{"formula": "Mg2Cu2Si3", "sg": "C2/m", "xc": "DFT-r2SCAN", "computed energy gap [eV]": 0.00}
{"formula": "SnS2O8", "sg": "C2/m", "case": "at 1 gigapascals", "xc": "r²SCAN+rVV10", "unit cell dimension a [angstrom]": 9.560, "b [angstrom]": 6.075, "unit cell dimension c [angstrom]": 4.717, "mass density [g/cc]": 3.845, "average distance from each atom to its closest neighbor [angstrom]": 1.526, "shortest O nearest-neighbour distance [angstrom]": 1.415}